Simulation summary

* CoTiCu2 (Pmmm, No. 47), keeping the CoNiCu2 lattice: DFT-LDA density of states within about 0.2 eV of the Fermi level 0.699 states/eV per atom, mean Fermi velocity 2.987 10⁵ m/s, largest spin moment on one atom 0.000 μB
* MnLaYO4 (I4mm, No. 107): DFT-LDA density of states within about 0.2 eV of the Fermi level 0.345 states/eV per atom, spin polarisation near the Fermi level -55.13 %, largest spin moment on one atom 3.583 μB
* Hf4ZrCN4 (R3m, No. 160), biaxial ε∥ = -2%, (0001) plane: GGA-PBE density of states within about 0.2 eV of the Fermi level 0.294 states/eV per atom, energy relative to the unstrained cell 14.57 meV/atom, mean in-plane stress, positive in tension -9.913 GPa
* SrPbRu2O6 (I-42m, No. 121): r²SCAN density of states within about 0.2 eV of the Fermi level 0.285 states/eV per atom, spin polarisation near the Fermi level -76.25 %, largest spin moment on one atom 1.424 μB